We ran r2SCAN on Ca4Mg3H14 (space group P-62m) and found that its hole mass (in the ab plane) is 2.4 m_e and its hole mass (along c) is 0.69 m_e. When Ca3Pt3Cu (space group Cmcm) is calculated with r2SCAN, the absorption of a small sphere in water (400 to 700 nm) is 22 μm²/μm³ and the absorption of a small sphere in water (700 to 1350 nm) is 7.2 μm²/μm³. When CaHf2TiN4 (space group Imma) is calculated with r2SCAN, the states at the Fermi level per eV per atom of its element (Ca 3d) is 0.11, the states at the Fermi level per eV per atom of its element (Hf 5d) is 0.23, the states at the Fermi level per eV per atom of its element (Ti 3d) is 1.33 and the states at the Fermi level per eV per atom of its element (N 2p) is 0.088. When BaV(BF4)F6 (space group Pnma) is calculated with r2SCAN, the energy of formation is -3.4 eV/atom. When chalcopyrite silver gallium telluride is calculated with r2SCAN+rVV10, the electrons per atom (filled shells, Ag 4d) is 9.9, the band centre from the valence band top (filled shells, Ag 4d) is -4.00 eV, the electrons per atom (filled shells, Ga 4s) is 1.2, the band centre from the valence band top (filled shells, Ga 4s) is -7.35 eV, the electrons per atom (filled shells, Ga 4p) is 1.9 and the electrons per atom (filled shells, Te 5s) is 1.7. We ran r2SCAN on NiPd8Al2 (space group Immm) and found that its states at the Fermi level is 0.52 per eV per atom. When lithium barium fluoride (LiBaF3) (space group Pm-3m) is calculated with r2SCAN, the distance to the next valence band is 0.00 eV. When Zr6Ga2C (space group P21/c) is calculated with r2SCAN, the elastic constant (C11) is 164 GPa, the elastic constant (C12) is 72.9 GPa, the elastic constant (C13) is 67.4 GPa, the elastic constant (C22) is 162 GPa, the elastic constant (C23) is 89.4 GPa and the elastic constant (C33) is 178 GPa. When Ti2Mn3Si (space group P6_3/mmc) is calculated with r2SCAN + spin-orbit coupling, the spin magnetisation is 0.17 T. We ran r2SCAN on Mn3FeS6 (space group R-3) and found that its shear modulus is 36.7 GPa, its Young's modulus is 90.1 GPa, its Poisson ratio is 0.23, its density is 3.88 g/cm³, its hydrostatic bulk modulus is 55.0 GPa and its universal anisotropy index is 0.15. We ran HSE06 on RaPtCm2O5 (space group P4/mbm) and found that its calculated least direct gap is 4.06 eV and its calculated band gap with spin-orbit coupling is 3.73 eV. We ran r2SCAN+U on BaAg2PuCl8 (space group P-1) and found that its band centre from the valence band top (filled shells, Pu 5f) is -2.60 eV, its electrons per atom (filled shells, Cl 3p) is 5.5 and its band centre from the valence band top (filled shells, Cl 3p) is -2.63 eV. We ran r2SCAN on SrAg3Rh4O12 (space group Im-3) and found that its nearest neighbours (Rh–O) is 2.01 Å, its nearest neighbours (Ag–O) is 2.03 Å and its nearest neighbours (Sr–O) is 2.65 Å. When MnGa2Br2Cl6 (space group C2/m) is calculated with r2SCAN+U+rVV10, the mean electron mass is 0.60 m_e. When the 121Sb nuclear gamma resonance (NGR) spectrum of LaRh2GeSb (space group P4/nmm) is calculated with r2SCAN, the isomer shift against InSb (Sb) is 1.98 mm/s, the quadrupole coupling (Sb) is 1.53 mm/s, the field gradient Vzz (Sb) is -3.50 ×10²¹ V/m² and the field gradient's asymmetry (Sb) is 0.00. We ran r2SCAN+rVV10 on Ba6AsSe2I3 (space group C2/m) and found that its states at the Fermi level is 0.39 per eV per atom.